Simulation summary

PET-OMat-S (machine-learned potential) gives Ta$_2$ZnSi in Pmmm, #47 a lowest zone-center optical phonon frequency (negative if imaginary) of 24.74 1/cm.